compound & symmetry & system & functional & remark & thermoelectric power at 900 K and a carrier density of 1e+18 cm⁻³ [μV K⁻¹] & thermoelectric power at 900 K and a carrier density of 1e+19 cm⁻³ [μV K⁻¹] & thermoelectric power at 900 K and a carrier density of 1e+20 cm⁻³ [μV K⁻¹] & thermoelectric power at 900 K and a carrier density of 1e+21 cm⁻³ [μV K⁻¹] \\
\hline
boron subarsenide & R-3m, #166 & conduction electrons & HSE06 with spin–orbit coupling & - & -629 & -432 & -240 & -93 \\
monoclinic yttrium oxytungstate & - & conduction electrons & HSE06 with spin–orbit coupling & The electrons are so heavy that they may hop rather than move in bands, which the calculation assumes & -826 & -627 & -428 & -228 \\